Ta3Rh in Pm-3n, (310) surface by DFT-PBEsol -> E$_{surf}$ 3.1 J/m^2
(114) tetragonal CaBi$_{2}$Se$_{2}$F$_{4}$ surface in I4/mmm, tetragonal by DFT (r2SCAN) -> E$_{surf}$ 0.4 J/m^2
(001) orthorhombic strontium zirconium selenide surface in Pnma, orthorhombic by DFT (r2SCAN) -> E$_{surf}$ 0.4 J/m^2
tetragonal Cd$_{5}$OS$_{4}$ in I-4m2, tetragonal by HSE06+D3 -> V/N 22 Å³/atom
(31-1) monoclinic Ca$_{2}$Ti$_{3}$O$_{8}$ surface in C2/m, monoclinic by DFT (r2SCAN) -> adsorption energy of H$_{2}$O at a cation site -0.93 eV, adsorption energy of CO at a cation site -0.29 eV, relative energy of adsorption ΔE$_{ad}$(CO) − ΔE$_{ad}$(H$_{2}$O) at a surface metal or metalloid ion 0.64 eV
(11-23) trigonal Mg$_{2}$Ga$_{2}$SeS$_{4}$ surface in P3m1, trigonal by r2SCAN+rVV10 (remark: perhaps lowered by a distortion) -> E$_{surf}$ 0.7 J/m^2
hexagonal Sc$_{4}$GeTe$_{3}$ in P6$_{3}$/mmc, hexagonal by DFT (r2SCAN) -> crystallographic density D$_{x}$ 5.37 g/cm³, signed distance to the hull of all other phases (positive above) 1 meV per atom, atomization energy per atom 4.63 eV per atom, DOS at the Fermi level 0.42 per eV per atom
monoclinic Ca$_{2}$YNbO$_{6}$ in P2$_{1}$/c, monoclinic by DD-r2SCANH with spin-orbit coupling -> theoretical energy band gap 6.0 eV